At the GGA-PBEsol level, orthorhombic Cu2TiCo (Pmmm, No. 47) shows a volume per atom of 11.9 Å³/atom.

At the r2SCAN+D3(BJ) level, TiSnS4 (Cm) (-2% biaxial strain in the (100) plane) shows a volume per atom of 20.8 Å³/atom.

According to GGA-PBEsol, cubic Li2BrCl (Fd-3m, No. 227) has a relative energy vs. P4/mmm ordering of -5.742 meV per atom.

According to PBE+D2, Sr2In3As3 (P4mm) has a calculated VBM–CBM gap of 0.00 eV.